According to PBEsol with spin–orbit coupling, orthorhombic Pd3Te2 (space group No. 63) has a superconducting gap of 0.41 meV, a gap spread of 44 %, a London penetration depth of 58 nm, a coherence length of 150 nm, a Sommerfeld coefficient with phonon enhancement of 11 mJ/(K² mol of formula units) and a states of both spins at Fermi level of 0.57 per eV per atom. At the r2SCAN level, rhombohedral In3Se2 (space group No. 166) shows a superconducting gap of 0.086 meV, a London penetration depth of 66 nm, a coherence length of 1300 nm, a Sommerfeld coefficient with phonon enhancement of 4.0 mJ/(K² mol of formula units), a states of both spins at Fermi level of 0.23 per eV per atom and a plasma energy of 3.6 eV. At the r2SCAN level, Hf3In (space group Pm-3m) shows a superconducting gap of 0.023 meV, a London penetration depth of 64 nm, a coherence length of 2500 nm, a Sommerfeld coefficient with phonon enhancement of 9.2 mJ/(K² mol of formula units), a states of both spins at Fermi level of 0.71 per eV per atom and a plasma energy of 3.6 eV. According to r2SCAN, orthorhombic Zr3AlC (space group No. 63) has a superconducting gap of 0.076 meV, a London penetration depth of 62 nm, a coherence length of 760 nm, a Sommerfeld coefficient with phonon enhancement of 11 mJ/(K² mol of formula units), a states of both spins at Fermi level of 0.64 per eV per atom and a plasma energy of 3.8 eV.